First-principles data

Mg1 S3 Sr2 in P-3m1, #164, neutral vacancy on the Sr sublattice (V_Sr), 24 atoms per supercell | r2SCAN+rVV10 (remark: doubtful: the moment doesn't fit the electron count, so bands are partly filled on this k-mesh) | net spin magnetization integrated over the cell 1.889 Bohr magnetons | maximum site-projected spin moment 0.235 Bohr magnetons
Ga1 N1 Zr2 in R3m, #160, neutral vacancy on the Zr sublattice (V_Zr) (site 1 of 2), 28 atoms per supercell | DFT-HSE06 | average DOS within approximately ±0.4 eV of the Fermi level 0.308 states/eV per atom
(1 0 0)-oriented Pd5 Si1 Zn2 surface in Pbam, #55, 13.4-Å-thick slab | DFT-r2SCAN | work function 4.49 eV
C2 Sb1 Sc3 in P6_3/mmc, #194, neutral vacancy on the Sc sublattice (V_Sc) (3-fold site), 36 atoms per supercell, pure elements as reference | r2SCAN+SOC (remark: doubtful: it includes the strain energy of another functional's geometry) | E_f 6.23 eV
Pd7 Pt2 in P-62m, #189, neutral Pt on the Pd site (Pt_Pd) (11-fold site), 27 atoms per supercell | DFT-HSE06 | average DOS within approximately ±0.4 eV of the Fermi level 1.239 states/eV per atom
ordered In0.75Al0.25P0.5Sb0.5 in Cmm2, #35 | MACE-MPA-0 (machine-learned potential) | bulk modulus K 55 GPa
rock-salt gallium(II) telluride, Co at the Ga position (Co_Ga), 1 out of 16 | DFT-r2SCAN | a 5.832 Å | mean dopant-site bond length (CN = 6) 2.662 Å | change in cell volume per atom -1.677 %
TiNbVSn in F-43m, neutral Nb-on-Ti antisite, 32-atom cell | PBEsol+DMFT | maximum long-time d-shell magnetic moment in the paramagnetic phase 0.507 Bohr magnetons | largest instantaneous d-shell magnetic moment 2.043 Bohr magnetons
(1 0 0)-oriented AIS surface in Pmn2_1, #31, 8.2-Å-thick slab | DFT-HSE06 | theoretical E_gap 2.15 eV; vs measured: bulk AgInS2 (phase not stated): band gap 1.95 eV
Se3 Ti2 in P2_1/m, #11 | DFT-r2SCAN (remark: doubtful: the average over energy may be far from the value at the Fermi level itself, and can even change the other way) | average DOS within approximately ±0.4 eV of the Fermi level 0.627 states/eV per atom
Sc3MnNi2 in P4/mmm | MACE-MPA-0 (machine-learned potential) | volume 16.4 A^3/atom
B3 Ru7 in P6_3mc, #186, Pt at the Ru position (Pt_Ru) (site 1 of 3), 1 out of 28 | MACE-MPA-0 (machine-learned potential) | substitutional energy -0.05 eV